Simulation summary

Within r2SCAN molecular dynamics, the recoil ejection of Ni from the surface of bare Ni(111) surface (6.479 eV of kinetic energy imparted along the outward normal to the outermost Ni, bound to the surface by 9 Ni–Ni bonds, 0.62 nm² supercell at 0 K, one MD run) is found to have a greatest force pulling the Ni back of 2.31 eV/Å, a rise of the Ni at the greatest force of 1.74 Å, an angle of its flight from the normal (as the Ni comes clear) of 3 degrees, a kinetic energy of its lateral motion (as the Ni comes clear) of 0.00 eV, a kinetic energy of the slab (as the Ni comes clear) of 0.06 eV and a largest displacement in the slab (as the Ni comes clear) of 0.15 Å.